First-principles data

the study of adsorption in HSE06 (starting from r²SCAN+rVV10's structures) run on TiInSBr5(001) slab (P2/m) finished: hydrogen adsorption energy calculated with the HSE06 hybrid functional = -0.10 eV
the study of adsorption in HSE06 (starting from r²SCAN's structures) run on ZnCd2TeO6(001) slab (P21/c) finished: hydrogen adsorption energy calculated with the HSE06 hybrid functional = 0.02 eV